{"compound": "cubic CTa", "space_group": "Fm-3m, cubic", "system": "vacancy-mediated titanium diffusion, substituting for Ta, as a complex with a vacant Ta site", "method": "PBEsol on r2SCAN geometries", "remark": "the same calculation in r2SCAN missed its lab check", "diffusion activation energy at constant vacancy concentration [eV]": 5.72}
{"compound": "cubic AlNi", "space_group": "Pm-3m, cubic", "system": "vacancy-mediated copper diffusion, substituting for Al, as a complex with a vacant Al site", "method": "PBEsol on r2SCAN geometries", "remark": "the same calculation in r2SCAN missed its lab check", "diffusion activation energy at constant vacancy concentration [eV]": 2.38}